compound & symmetry & case & functional & remark & result \\
\hline
gas-phase dissociative ionization e⁻ + MoF5(NHtBu) → MoF5 + NHtBu⁺ (rearranged) + 2 e⁻ & - & - & B2GP-PLYP-D3(BJ)//ωB97X-D3(BJ) & not checked against measurements & thermochemical reaction threshold ΔE(0 K) 7.40 eV \\
ZnGaInO$_4$ & P2/m & native oxygen interstitial next to a silicon-on-gallium substitution, Ga and Zn ordered in rows, charge 0, spin 1/2, about C1 symmetry, nucleus: Zn with 5 O at 2.00 to 2.28 Å, 2.36 Å from the atom with the most spin & hybrid DFT (HSE06) & this charge is never the stable one; the isotropic part lacks core polarization & principal component of A(⁶⁷Zn) with the smallest absolute value -6.39 MHz; ⁶⁷Zn HFC tensor eigenvalue of intermediate magnitude -10.2 MHz; ⁶⁷Zn principal hyperfine coupling constant (largest in magnitude) -12.0 MHz \\
amorphous HfO2 with 6.7 OH per nm² & - & reaction O-H* + Hf(NMe2)4 → O-Hf(NMe2)3* + HNMe2 (Hf(NMe2)4 = tetrakis(dimethylamido)hafnium), 1.19 nm² cell & r2SCAN+rVV10 & this method missed its lab check on barriers; a lower path may exist; includes a rearrangement of the surface; one patch of a glass that a learned potential made & E$_{TS}$ − E$_{IS}$, with the adsorbed state as initial state (IS) 0.02 eV \\
dissociation of adsorbed MoN(CO)2 into adsorbed Mo(CO)2 and N on Mo/N-terminated β-Mo2N(001) & - & - & harmonic transition-state theory on rev-vdW-DF2 & this method missed its lab check on barriers; the surface itself rearranges; the barrier may be far too high, as the path may not begin at the reactant's lowest pose & base-10 logarithm of the per-site reverse rate constant in s⁻¹ at 300 °C and unit coverages 0.9 \\
a-InGaO (In:Ga = 2:1) & - & O atom (bonded to 3 In and 1 Ga; 2.41 Å from the defect) at interstitial H (charge -1; as H on metal; nearest metals In at 1.8 Å, In at 2.2 Å, Ga at 2.3 Å, In at 2.6 Å and Ga at 3.5 Å) & DFT (r2SCAN) & such values missed their lab check; a learned potential made the glass; usually not the lowest form at this charge & oxygen-17 quadrupolar coupling C_Q 1.51 MHz; quadrupolar asymmetry parameter η$_Q$ 0.80 \\
gaseous As(CF3)2 & - & name: bis(trifluoromethyl)arsenic & ωB97M-V//ωB97X-D3(BJ) & - & arsenic 4p content of the orbital containing the added electron in the relaxed negative ion 89 %; carbon 2p content of the orbital containing the added electron in the relaxed negative ion 5 %; fluorine 2p content of the orbital containing the added electron in the relaxed negative ion 5 %; root-mean-square radius of the excess electron's orbital at the optimized anion geometry 1.7 Å \\
gas-phase dissociation ZnEt2(thf) → ZnEt2 + THF & - & thf: tetrahydrofuran & ωB97M-V//ωB97X-D3(BJ) & not checked against measurements & D_0 0.35 eV \\
gas-phase dissociative electron attachment e⁻ + Si(OH)(OMe)2 → Si(OH)(OMe) + OCH3⁻ & - & - & CCSD(T)//ωB97X-D3(BJ) & not checked against measurements & thermochemical reaction threshold ΔE(0 K) 1.31 eV \\
gas-phase dissociative electron attachment e⁻ + GaMe2(NH3) → GaMe(NH3) + CH3⁻ & - & - & B2GP-PLYP-D3(BJ)//ωB97X-D3(BJ) & not checked against measurements & thermochemical reaction threshold ΔE(0 K) 1.67 eV \\
SiO$_2$/Si$_{0.5}$Ge$_{0.5}$(001) system with the in-plane lattice parameter fixed to that of Si & - & model's only Si atom bonded to three O and one Si in the Si0.5Ge0.5 in a stack & PBEsol on HSE06 geometries & atoms' shifts narrowly missed their lab check; one small model of the interface; the alloy is an ordered stand-in; the frozen core made Si's shifts 12% too large in test molecules & initial-state Si 2p binding-energy shift (relative to the mean line inside the Si0.5Ge0.5) 0.76 eV \\
the reaction SiCl2I* → SiCl2* + I* on Si-terminated NiSi2(111) & - & - & rev-vdW-DF2 & - & Si-I bond length in the transition state (breaking bond) 2.78 Å; imaginary frequency of the transition state (magnitude, rigid slab) 43 1/cm; net Bader charge of the adsorbate at the transition state -0.27 e; change in forward activation energy on including zero-point energy -0.02 eV \\
amorphous Ga-Zn oxide (Ga:Zn = 1:1) & - & O atom (neighbours Ga at 1.82 Å (which has 4 O), Ga at 1.89 Å (3 O), Ga at 1.93 Å (5 O); 2.98 Å from the defect) at an O vacancy holding one H (charge 0; as H on metal; the missing O was bonded to 2 Ga and 2 Zn; nearest metals Ga at 1.6 Å, Ga at 1.7 Å, Zn at 2.1 Å, Zn at 2.4 Å and Zn at 2.9 Å) & HSE06 on r2SCAN geometries & a learned potential made the glass; this form is never the stable one in HSE06 & s-orbital spin population in the atom's PAW sphere 0.004 electrons; spin-up minus spin-down p occupancy of the atom's PAW sphere 0.037 electrons \\
clean GaAs(001)-c(4×4)α surface & - & reaction Ga(CH3)3(g) → Ga(CH3)2* + CH3* (dissociative adsorption; Ga(CH3)2 goes to the As atom and CH3 to the Ga atom) at the two atoms of one dimer (bare Ga and bare As), mid-block dimer, 1.28 nm² periodic cell & r2SCAN+rVV10 & not checked against measurements & binding energy before reaction (negative if bound) -0.55 eV; E$_{rxn}$ (product vs. separated reactants) -1.38 eV \\
IrH(PF$_3$)⁻ formation through loss of neutral PF$_3$ in DEA to gaseous IrH(PF$_3$)$_2$ & - & - & ωB97M-V//ωB97X-D3(BJ) & not checked against measurements; includes a large, rough spin-orbit shift & thermochemical reaction threshold ΔE(0 K) -0.37 eV \\
H interstitial in amorphous In-Zn-O (In:Zn = 1:1) & - & 162-atom model no. 2 & HISS + transition-state theory with r2SCAN prefactors & a learned potential made the glass; the activation energy is too high, to judge by measurements & activation energy for defect diffusion (charge +1, 100–400 °C) 1.31 eV; log10 D$_0$ (cm²/s), q = +1, 100–400 °C -1.4 \\
bare monoclinic ZrO$_2$($\bar{1}$11) substrate & - & ordered monolayer of the thiol C11H24S (R-SH → RS* + H*, R = undecyl, H* on a surface anion), grafting density 2.25 molecules/nm², 1 per simulation cell & optB88-vdW on rev-vdW-DF2 geometries & not checked against measurements & energy change per molecule on reaction of the gas with the uncoated surface (negative if energy is released) -2.68 eV \\
gas-phase dissociation Ir(OMe)⁻ → Ir + OCH3⁻ & - & - & ωB97M-V//ωB97X-D3(BJ) & not checked against measurements; a ground state's spin is unsure & dissociation energy D_0 2.61 eV \\
CH$_3$CH$_2$CH$_2$ on the Al/Ir-terminated (110) surface of IrAl & - & - & rev-vdW-DF2 & - & closest C(ads)–Ir(surf) contact 2.20 Å; longest C-C bond length in the adsorbate 1.53 Å \\
isolated V⁰–Rb⁰ atom pair & - & b = 0 trajectory on the lowest electronic state found, as a function of relative translational energy & scalar-relativistic ωB97M-V & not checked against measurements & minimum interatomic separation R$_{min}$ in a collision at 1000 eV 0.565 Å; minimum interatomic separation R$_{min}$ in a collision at 3000 eV 0.3898 Å \\
α-cristobalite SiO2(101) with 4.9 single silanols per nm² & - & band of the Si-O stretch of OH bonded to Si (mixed with the motion of the slab's own bonds; the lower in wavenumber of 2 such; one mode per cell) at the reacting site after the step O-H* + Hf(MeCp)2Me(OMe) → O-Hf(MeCp)2(OMe)* + CH4, 1.6 nm² cell & DFT (PBEsol) & not checked against measurements; the product may have lower forms; rough, from few k-points & in-plane IR intensity per cell (x + y) 16 km/mol \\
bare TiN(100) & - & reaction [C2H3O2]* + Mo(NtBu)2(NMe2)2 → NMe2* + [C2H3O2]Mo(NtBu)2(NMe2)* (Mo(NtBu)2(NMe2)2 = bis(tert-butylimido)bis(dimethylamido)molybdenum) at a full inhibitor layer of acetic acid (bound by AcOH → C2H3O2* + ½ H2; 5.6 per nm²), 1.78 nm² cell, gas at 10 Pa & transition-state theory on optB88-vdW//r2SCAN+rVV10 & not checked against measurements; from a constrained structure, not a true saddle; with estimated vibrations & log10 of the reactive uptake coefficient at 250 °C -42.0 \\
gas-phase dissociative ionization e⁻ + MoCpF → MoF⁺ + Cp + 2 e⁻ & - & - & CCSD(T)//ωB97X-D3(BJ) & not checked against measurements; some of this molecule's thresholds have a large triples correction & thermochemical reaction threshold ΔE(0 K) 12.18 eV \\
diamond-cubic Ge & - & single vacancy, net magnetization 1 μB (q = -3), 0 μB (q = -4) & DFT (r2SCAN) & one charge would lose its carrier to a band; the carrier changes its orbital on the way; depends on the cell's size; from an extrapolated curve; such barriers missed their lab check, and real ones can be far lower & classical barrier for electron capture at charge state -3 (configuration-coordinate diagram) 0.34 eV \\
gas-phase reaction [Zr(NCO)4]2 → 2 Zr(NCO)4 & - & - & ωB97M-V//PBE0-D3(BJ) & not checked against measurements & ΔH_298K of dissociation 103.0 kJ/mol; reaction Gibbs free energy at 298 K and 1 bar 50 kJ/mol; reaction Gibbs free energy at 500 K and 1 bar 13 kJ/mol; reaction Gibbs free energy at 700 K and 1 bar -24 kJ/mol \\